Calculated properties

- clean (100)-oriented TiN surface, reaction Co(CO)3(NO) → O* + C3CoNO3* at a full inhibitor layer of butanethiol (bound by BuSH → C4H9S* + ½ H2; 5.6 per nm²), 1.78 nm² supercell: optB88-vdW//r2SCAN+rVV10 (remark: not checked against measurements; a higher saddle may lie on the way; an unconfirmed saddle; the inhibitors move aside, over an unknown barrier; the reference layer relaxed to a lower form) ETS − E(separated reactants) 2.28 eV, TS energy on the inhibited surface relative to that on the uninhibited surface, each at its best site 3.93 eV
- pristine Ru(0001), reaction Ru(acac)3 → Ru(acac)2* + acac* (Ru(acac)3 = tris(acetylacetonato)ruthenium) at a full inhibitor layer of acetic acid (bound by AcOH → C2H3O2* + ½ H2; 7.6 per nm²), 1.57 nm² supercell: r2SCAN+rVV10 (remark: not checked against measurements; a surface atom is drawn up, over an unknown barrier; from a constrained structure, not a true saddle) ETS − E(separated reactants) 5.37 eV, activation energy from the adsorbed state 5.99 eV, TS energy on the inhibited surface relative to that on the uninhibited surface, each at its best site 9.37 eV